First-principles data

| formula | space group | system | functional | remark | result | measured |
|---|---|---|---|---|---|---|
| tetragonal SrCuIn3 | I4mm | La_{Sr} center, 1 in every 5 substituted | r2SCAN | - | density of states N(E) averaged over approximately EF ± 0.4 eV 0.372 states/eV per atom | - |
| tetragonal Hf4Pd | I4/mmm | (110)-oriented surface, d_slab = 4.5 Å | PBEsol | - | surface formation energy 1.74 J m-2 | - |
| monoclinic CsCo3O6 | C2/m | (010)-oriented surface, d_slab = 8.4 Å | r2SCAN | - | average nearest-neighbor distance 1.930 Å; film thickness measured between the outermost atomic centers 7.054 Å; minimum nearest-neighbour distance 1.712 Å | - |
| monoclinic TaNb6Mo2 | C2/m | (100)-oriented surface, d_slab = 9.7 Å | PBEsol | - | surface formation energy 3.10 J m-2 | - |
| rutile stannic oxide | - | Cu_{Sn} center, 1 in every 8 substituted | HSE06 | doubtful: a hybrid seldom loses a moment, so this one has probably kept a false state from its start | computed width of the largest electronic gap close to EF 1.904 eV; computed E_LUMO − E_HOMO 0.000 eV; M_tot per cell 0.000 Bohr magnetons; maximum spin magnetic moment on a single atom 0.001 Bohr magnetons | undoped SnO2 (rutile, P42/mnm): band gap = 3.7 eV (0 K) |
| Mg5In6Ga | Immm | (001) surface, 20.2 Å film | PBEsol | - | work function Φ 3.95 eV | - |
| orthorhombic sodium trifluorocuprate | Pnma | (001)-oriented surface, d_slab = 10.7 Å | HSE06 | doubtful: two programs disagree under PBEsol | maximum spin magnetic moment on a single atom 0.835 Bohr magnetons | - |
| triclinic Cs2PSe5 | P-1 | As_{P} center, 1 in every 4 substituted | DD-PBE0 | - | computed width of the largest electronic gap close to EF 2.753 eV; computed E_LUMO − E_HOMO 2.753 eV | - |